With r2SCAN, we obtain for monoclinic InCrO2 (C2/m, monoclinic) (+1.5% biaxial strain in the (010) plane, other dimensions held) a mean distance to the nearest neighbour of 2.084 Å, a shortest distance from In to its first shell of neighbours of 2.296 Å and a longest distance from In to its first shell of neighbours of 2.296 Å.

With HSE06, we obtain for rhombohedral CsRb2Ag3As2 (R-3m, rhombohedral) (-3% biaxial strain in the (0001) plane) a calculated band gap of 1.87 eV.

With r²SCAN+D3(BJ), we obtain for triclinic Sb2S7 (P-1, triclinic) (-2% biaxial strain in the (001) plane) a longest distance from Sb to its first shell of neighbours of 2.582 Å.

Calculations on rhombohedral RuCoNi2Si8 (R-3m, rhombohedral) with MACE-MPA-0 (machine-learned potential) yield a lowest optical phonon at the zone centre (negative if imaginary) of 65.58 cm⁻¹.

With r²SCAN+D4, we obtain for tetragonal CTe2 (P42/mnm, tetragonal) an energy of formation of 1.12 eV/atom.

Calculations on pyrite-type PdSe2 with r2SCAN yield a lattice constant a of 6.236 Å, a density of 7.240 g/cm³, a mean distance to the nearest neighbour of 2.468 Å, a shortest distance from Pd to its first shell of neighbours of 2.616 Å and a longest distance from Pd to its first shell of neighbours of 2.616 Å. As measured, PdSe2 (distorted pyrite-type orthorhombic, Pbca) has a density of 6.77 g/cm³.

With r2SCAN, we obtain for tetragonal InGa2 (I4/mmm, tetragonal) a lattice constant a of 3.382 Å.

Calculations on rhombohedral Ga7PAs4Sb2 (R3m, rhombohedral) with PBEsol yield a volume of 23.9 Å³/atom.

Calculations on orthorhombic Hf3NbMn4 (Pmmm, orthorhombic) with PBEsol yield a density of 11.94 g/cm³, a mean distance to the nearest neighbour of 2.642 Å, a lattice constant a of 3.086 Å, a lattice constant b of 4.382 Å, a lattice constant c of 8.726 Å and a mean distance from the Hf site to its first shell of neighbours of 2.823 Å.

Calculations on EuCa6 (R-3) (-1.2% biaxial strain in the (0001) plane) with PET-OMat-S (machine-learned potential) yield an energy relative to the unstrained cell of 1.467 meV/atom and a mean in-plane stress, positive in tension of -0.475 GPa.

With r²SCAN+rVV10, we obtain for TiTaCo3Ir (R3m) a calculated band gap of 0.00 eV.

With r²SCAN0, we obtain for rhombohedral KInCl3 (R3, rhombohedral) a calculated band gap of 4.26 eV.

Calculations on orthorhombic Hf3ZnO (Cmcm, orthorhombic) with HISS yield a density of states within about 0.2 eV of the Fermi level of 0.375 states/eV per atom.

Calculations on cubic Na9AsTe3 (Pm-3m, cubic) with HSE06 yield a calculated smallest direct gap of 1.306 eV.

With PET-OMat-S (machine-learned potential), we obtain for tetragonal Fe4Ni3 (I4/mmm, tetragonal) (-3.6% uniaxial strain along [001]) a volume of 11.2 Å³/atom.

With MACE-MPA-0 (machine-learned potential), we obtain for Mn2Fe5Pt (Imm2) (remark: not the ground state) an energy of formation of 0.06 eV/atom.

Calculations on rhombohedral Al6N5P (R3, rhombohedral) with PET-OMAD-S (machine-learned potential) yield a volume of 11.8 Å³/atom.

With PBEsol, we obtain for D019 Fe3Ga (P63/mmc, hexagonal) (spins 120° order) a mean distance to the nearest neighbour of 2.469 Å.

With PBEsol, we obtain for tetragonal Hg2SnS2Te (I4/mmm, tetragonal) (at 3 GPa) a volume of 23.0 Å³/atom.

With rVV10, we obtain for C10H4As2S2 (P21/c) a density of states within about 0.4 eV of the Fermi level of 0.106 states/eV per atom.

Calculations on triclinic C6H6In2F2O4 (P-1, triclinic) (at 1 GPa) with HSE06+D3 yield a mean electron mass of 0.90 m_e.

With PBEsol, we obtain for trigonal Cd4HgZnS6 (P3m1, trigonal) a shear modulus (Hill average) of 18.32 GPa, a Young's modulus (Hill average) of 50.12 GPa, an elastic constant C11 of 86.22 GPa, an elastic constant C12 of 51.79 GPa and an elastic constant C13 of 46.83 GPa.

Calculations on Rb2K2CdBi2 (R-3m) (+2% biaxial strain in the (10-10) plane) with r2SCAN (remark: doubtful) yield a hole mass (harmonic mean over directions) of 1.326 m_e.

With PBEsol, we obtain for cubic BaCaRuAlO6 (F-43m, cubic) (remark: not the ground state) a density of states within about 0.2 eV of the Fermi level of 0.302 states/eV per atom, a spin polarisation near the Fermi level of 17.08 %, a shear modulus (Hill average) of 101.2 GPa, a Young's modulus (Hill average) of 254.8 GPa, an elastic constant C11 of 292.1 GPa and an elastic constant C12 of 117.6 GPa.

Calculations on hexagonal ZnSnSSe (P63mc, hexagonal) with MS0 yield a hole mass (harmonic mean over directions) of 0.619 m_e and a median energy of the optical transitions of 4.534 eV.

Calculations on Hf2Fe2Ir2AlGa (P-4m2) with r2SCAN yield an onset of strong absorption (10 per μm) of 0.989 eV, a reflectance at 589 nm of 51.28 %, a refractive index at 589 nm of 4.365, an extinction coefficient at 589 nm of 2.656 and a refractive index at 193 nm of 1.935.

Calculations on CoSn (Pm-3m) with r2SCAN yield a density of 9.566 g/cm³, a mean distance to the nearest neighbour of 2.716 Å, a lattice constant a of 3.136 Å and a mean distance from the Sn site to its 8 nearest neighbours of 2.716 Å.

With HSE06, we obtain for tetragonal YAu2Al2 (I4/mmm, tetragonal) a density of states within about 0.2 eV of the Fermi level of 0.385 states/eV per atom.

Calculations on rhombohedral V2Cr3Ru (R-3m, rhombohedral) (on the lattice of Ta2Cr3Ru) with PBEsol yield a density of states within about 0.2 eV of the Fermi level of 1.623 states/eV per atom, a spin polarisation near the Fermi level of 14.01 % and a largest spin moment on one atom of 0.451 μB.

With PBEsol, we obtain for triclinic Si3Ge5O16 (P1, triclinic) (at 1.5 GPa) a calculated band gap of 3.87 eV.

Calculations on trigonal Ti3W3Al2C4 (P3m1, trigonal) (+0.8% uniaxial strain along [0001]) with r2SCAN yield a volume of 12.3 Å³/atom.

With PBEsol, we obtain for cubic Pt7In (Fm-3m, cubic) a lowest optical phonon at the zone centre (negative if imaginary) of 80.48 cm⁻¹.